Compound; Symmetry; Functional; Result; measured
orthorhombic La-Ag-Sn compound La3Ag2Sn; #65; r²SCAN; "bare Drude plasma energy 3.31 eV; lowest of the three principal unscreened plasma energies 3.07 eV; lowest bulk plasmon energy 11.23 eV; quasi-static Q_LSPR (−ε_1/ε_2) at 633 nm 0.17; solar-weighted absorptance of an optically thick sample 44 %; visible transmittance T_vis at a film thickness of 10 nm 32 %"; -
hexagonal lutetium rhodium tin silicide Lu3Rh9Sn3Si2; #189; r²SCAN; "L* 78; CIELAB a* -1; b* 5; chroma (C*_ab) 5"; -
Sc5InGa3; P63/mcm; r²SCAN; "magnitude of the Ga quadrupole coupling constant 22.8 MHz; Ga NQR frequency ν_NQR (highest line) 11.4 MHz"; -
TiCu2Au2; C2/m; r²SCAN; DOS(E_F) 0.46 per eV per atom; -
CaGe2VO7; C2; r2SCAN+U; "per-atom electron population of the occupied Ge(4s) states 0.5; germanium 4s band centre (filled states only, valence band top at zero) -8.15 eV; per-atom electron population of the occupied Ge(4p) states 0.9; germanium 4p band centre (filled states only, valence band top at zero) -5.06 eV; per-atom electron population of the occupied V(3d) states 2.9; vanadium 3d band centre (filled states only, valence band top at zero) -3.32 eV"; -
Sr3(BO3)2; R-3c; r2SCAN + SOC; r2SCAN-calculated gap including spin-orbit effects 5.19 eV; -
hexagonal magnesium nickel silicide MgNi3Si2; #191; r²SCAN; "ρλ along the worst axis 17.6 ×10⁻¹⁶ Ω m²; transport spin polarisation 0.0 %"; -
rhombohedral potassium copper chloride KCu6Cl12; #148; r2SCAN+rVV10; total magnetic moment per atom 0.26 μB per atom; -
tetragonal Hf-Ni compound Hf9Ni11; #87; r²SCAN; atomic volume 15.4 Å3/atom; -
orthorhombic CsPOS2; #71; HSE06; "calculated minimum vertical gap between the valence and conduction bands 4.12 eV; calculated E_gap with SO coupling 4.12 eV"; -
α-cristobalite BeF2; #92; r²SCAN; heat of formation -3.50 eV per atom; BeF2 (phase not stated): formation enthalpy = -1027 kJ/mol (298 K)
tetragonal lanthanum rhodium aluminum germanide LaRhAl4Ge2; #123; r²SCAN; absorptive part ε_2 of the interband dielectric function averaged from 800 to 2500 nm 28; -
CaSO3; Ama2; r²SCAN; "elastic stiffness constant C11 123 GPa; elastic stiffness constant C12 46.4 GPa; elastic stiffness constant C13 69.9 GPa; elastic stiffness constant C22 96.5 GPa; elastic stiffness constant C23 37.9 GPa; elastic stiffness constant C33 102 GPa"; -
monoclinic strontium lanthanum antimonide Sr3LaSb3; #9; HSE06; "calculated minimum vertical gap between the valence and conduction bands 1.25 eV; calculated E_gap with SO coupling 0.92 eV; calculated direct gap E_g,dir with spin-orbit coupling included 1.05 eV"; -
orthorhombic Rh-Au-Zn compound Rh2AuZn3; #65; r²SCAN; "width of the hyperbolic region 0.00 eV; absorptive part ε_2 of the interband dielectric function averaged from 800 to 2500 nm 32"; -
rhombohedral lithium tantalum oxide Li7TaO6; #146; r²SCAN; "elastic stiffness constant C11 172 GPa; elastic stiffness constant C12 62.8 GPa; elastic stiffness constant C13 66.6 GPa; elastic stiffness constant C33 194 GPa; elastic stiffness constant C44 82.0 GPa; elastic stiffness constant C14 9.5 GPa"; -
Y3Se4; C2/m; r2SCAN+rVV10; "ħω_p 2.11 eV; rms band velocity at the Fermi level 3.73 ×10⁵ m/s; ρ_0 × λ 44.0 ×10⁻¹⁶ Ω m²; minimum unscreened plasma frequency 0.82 eV; Drude plasma energy (maximum over directions) 2.87 eV; figure of merit ρλ along the optimal transport axis 23.5 ×10⁻¹⁶ Ω m²"; -
Mg6Pt5Ag; P2/m; r²SCAN; "L* 84; CIELAB a* 2; b* 1; chroma (C*_ab) 2"; -
orthorhombic titanium vanadium boride TiV2B; #63; r²SCAN; "interband ε_2 at 0.5 eV 68; interband ε_2 at 0.75 eV 53; interband ε_2 at 1 eV 39; interband ε_2 at 1.25 eV 41; interband ε_2 at 1.5 eV 32; interband ε_2 at 2 eV 26"; -
rhombohedral Ca-Mg-Al compound Ca4MgAl2; #166; r²SCAN; "per-atom electron population of the occupied Al(3p) states 3.7; band center ε_3p − E_F of occupied Al states -0.91 eV"; -
BaNiSb2; Fmm2; r2SCAN+rVV10; "ε_1 at 633 nm -3.3; ε″(633 nm) 13"; -
triclinic C10H8ClN3O4; #2; HSE06; "calculated minimum vertical gap between the valence and conduction bands 2.63 eV; calculated E_gap with SO coupling 2.62 eV"; -
Zr2NiPt9; P4/mmm; r²SCAN; Ni-projected spin moment magnitude from a calculation with spin-orbit coupling 1.29 μ_B; -
orthorhombic sodium nickel uranium selenide NaNiUSe3; #63; HSE06; calculated energy band gap 1.31 eV; -